rhombohedral YZnPS [#166] / r²SCAN+rVV10 shifted to the HSE06 gap / ordinary index n$_o$ at 589 nm (E ⊥ c) 3.22 / index of refraction for c-polarized light (589 nm) 3.00